{"formula": "Sc2Co21B6", "sg": "Fm-3m, cubic", "xc": "r²SCAN", "atomic volume [A^3/atom]": 10.1}
{"formula": "Sr2Mg6Ga3", "sg": "P-62m", "xc": "r²SCAN", "atomic volume [A^3/atom]": 25.8}
{"formula": "Sr2ScPt4Si3", "sg": "P-4m2, tetragonal", "xc": "r²SCAN", "atomic volume [A^3/atom]": 19.3}
{"formula": "Sr5Zn4", "sg": "C2/m", "xc": "r²SCAN", "atomic volume [A^3/atom]": 34.3}
{"formula": "Li4CoPdO6", "sg": "C2, monoclinic", "xc": "r2SCAN+U", "atomic volume [A^3/atom]": 8.5}
{"formula": "NaSH·H2O", "sg": "C2/m, monoclinic", "xc": "r2SCAN+rVV10", "atomic volume [A^3/atom]": 14.4}
{"formula": "Pd3Pt4Al", "sg": "I4/mmm, tetragonal", "xc": "r²SCAN", "atomic volume [A^3/atom]": 14.8}
{"formula": "Sr2PtGa3", "sg": "P-6m2, hexagonal", "xc": "r²SCAN", "atomic volume [A^3/atom]": 25.1}
{"formula": "CsK2Cu3P2", "sg": "R-3m", "xc": "r2SCAN+rVV10", "atomic volume [A^3/atom]": 23.9}
{"formula": "LiMgPtO4", "sg": "Imma, orthorhombic", "xc": "r²SCAN", "atomic volume [A^3/atom]": 11.0}
{"formula": "Ba2RhCu", "sg": "R3m, rhombohedral", "xc": "r2SCAN+rVV10", "atomic volume [A^3/atom]": 34.5}
{"formula": "NbCuZnIn", "sg": "Pmmm", "xc": "r²SCAN", "atomic volume [A^3/atom]": 16.1}
{"formula": "Cs2AgAuBr2Cl4", "sg": "I4/mmm, tetragonal", "xc": "r2SCAN+rVV10", "atomic volume [A^3/atom]": 30.1}
{"formula": "ScPd3Sn2", "sg": "Cmmm, orthorhombic", "xc": "r²SCAN", "atomic volume [A^3/atom]": 18.1}
{"formula": "HfCo12B6", "sg": "R-3m, rhombohedral", "xc": "r²SCAN", "atomic volume [A^3/atom]": 9.5}
{"formula": "Ba3Ni2Ga9", "sg": "Immm, orthorhombic", "xc": "r²SCAN", "atomic volume [A^3/atom]": 21.9}
{"formula": "CsTlPbS2", "sg": "C2/m, monoclinic", "xc": "r2SCAN+rVV10", "atomic volume [A^3/atom]": 34.0}
{"formula": "KNa2AsS4", "sg": "I-42m, tetragonal", "xc": "r2SCAN+rVV10", "atomic volume [A^3/atom]": 25.3}
{"formula": "Ca2CuGa3", "sg": "Cm, monoclinic", "xc": "r²SCAN", "atomic volume [A^3/atom]": 20.2}
{"formula": "MgIr2In4", "sg": "R-3m, rhombohedral", "xc": "r²SCAN", "atomic volume [A^3/atom]": 22.6}
{"formula": "Rb2KTlI4", "sg": "P2/m, monoclinic", "xc": "r2SCAN+rVV10", "atomic volume [A^3/atom]": 45.5}
{"formula": "Cs2KUTe4", "sg": "P2/m, monoclinic", "xc": "r2SCAN+rVV10", "atomic volume [A^3/atom]": 43.0}
{"formula": "La2MnNi2", "sg": "Immm", "xc": "r²SCAN", "atomic volume [A^3/atom]": 20.9}
{"formula": "CaY2Mg", "sg": "P4/mmm", "xc": "r²SCAN", "atomic volume [A^3/atom]": 32.8}